Computed values

We ran HSE06-D3(BJ)//r²SCAN+rVV10 on the etch step *PH2 + *PH → *P + PH3(g) (PH3 forming from PH2 and a neighbouring PH; once the site has reacted with 3 HBr) on bare InP(110) surface (surface unit cell of 1.47 nm²) (remark: not checked against measurements; a higher saddle may lie on the way; the initial surface may have a lower form; the reference surface relaxed to a lower form; the saddle covers only a later part of the step; the saddle covers only part of the step) and found that its reverse barrier from the adsorbed products is 0.28 eV.
We ran LC-ωPBE on a Si dangling bond (backed by three Si) near the interface of HfSiO4 on Si(001) (0.5 Å into the Si from interface 2, the lower (001) face of Si against HfSiO4, total charge 0, reaction: Si• + H2O → Si-OH + H) (remark: one path at one site in one model; the released atom ends up bonded, not free; an end point may not be fully relaxed; more than one step, with one saddle converged; not checked against measurements) and found that its E_a,rev is 1.23 eV.
When a Si_3≡Si• centre near the interface of SiO2 on Si0.75Ge0.25(001) strained to Si (0.8 Å into the Si0.75Ge0.25 from interface 2, total charge 0, reaction: Si-F → bare Si + F in a nearby bond) is calculated with r2SCAN (remark: one path at one site in one model; the bonds that change differ from those named; the products have a lower arrangement; a lower spin state wasn't relaxed; not checked against measurements), the E_a,rev is 0.24 eV and the E_FS − E_IS is 2.22 eV.
When a Si dangling bond back-bonded to three Si atoms near the SiO2/Si(001) interface (model 3) (0.8 Å into the Si from interface 2, total charge 0, reaction: Si• + HF → Si-F + H) is calculated with LC-ωPBE (remark: one path at one site in one model; the released atom ends up bonded, not free; the products have a lower arrangement; not checked against measurements), the E_a,rev is 1.51 eV and the E_FS − E_IS is -0.21 eV.